First-principles data

r2SCAN+D3(BJ) run on GeSn₂N₄ (P2₁/m), under +1.8% shear between [100] and [010] finished: m_e* = 0.15 m0
PBEsol run on Ba₂TiZrO₆ (P4/mmm), ε_[100] = -2%, uniaxial finished: m_e* = 0.57 m0
PBE run on indium monoselenide, 2D form finished: m_e* = 0.18 m0
r2SCAN+rVV10 run on NaLiTaNbO6 (R3) finished: m_e* = 1.24 m0